We ran r2SCAN on rhombohedral AlBa₂PPt₆ (space group R3̄m) and found that its states at the Fermi level is 0.31 per eV per atom.
We ran r2SCAN on orthorhombic Cu₂Hf₃Ni (space group Cmmm) and found that its states at the Fermi level is 1.01 per eV per atom.
We ran r2SCAN on orthorhombic Ca₂P₆Rh₆Sr (space group Immm) and found that its states at the Fermi level is 0.56 per eV per atom.
We ran r2SCAN on orthorhombic Hf₅Ir₆Zn (space group Immm) and found that its states at the Fermi level is 0.42 per eV per atom.
We ran r2SCAN on orthorhombic HfMg₂Pd₂ (space group Cmmm) and found that its states at the Fermi level is 0.47 per eV per atom.
We ran r2SCAN on trigonal Au₂CaMgZn₂ (space group P3̄m1) and found that its states at the Fermi level is 0.37 per eV per atom.
When tetragonal Ba₂In₃Pd₄Sn (space group P4̄m2) is calculated with r2SCAN, the states at the Fermi level is 0.51 per eV per atom.
When Y2Pd6P (space group Fm-3m) is calculated with r2SCAN, the states at the Fermi level is 0.39 per eV per atom.
When Fe3Rh (space group P4/mmm) is calculated with r2SCAN, the states at the Fermi level is 0.31 per eV per atom.
We ran r2SCAN on cubic PdRhSi (space group F4̄3m) and found that its states at the Fermi level is 0.39 per eV per atom.
When monoclinic Ge₂SbTi₈ (space group C2/m) is calculated with r2SCAN, the states at the Fermi level is 0.77 per eV per atom.
When orthorhombic CoZr (space group Pnma) is calculated with r2SCAN, the states at the Fermi level is 0.47 per eV per atom.
When orthorhombic RhTaTe₄ (space group Pmn2₁) is calculated with r2SCAN+rVV10, the states at the Fermi level is 0.13 per eV per atom.
We ran r2SCAN on tetragonal Ce₂Ga₁₂Ni (space group P4/nbm) and found that its states at the Fermi level is 0.30 per eV per atom.
When TbAuSn (space group P63mc) is calculated with r2SCAN, the states at the Fermi level is 0.12 per eV per atom.
When hexagonal AsCaRh (space group P6̄2m) is calculated with r2SCAN, the states at the Fermi level is 0.21 per eV per atom.